DFT results

crystal; symmetry; theory; result
RbTlAu2I4; I222; DFT-HSE06; theoretical smallest direct gap 3.737 eV
K2PdF6; P-3m1; GW (G0W0@r2SCAN); "theoretical largest Eg near the Fermi energy 6.109 eV; theoretical HOMO-LUMO gap 6.109 eV"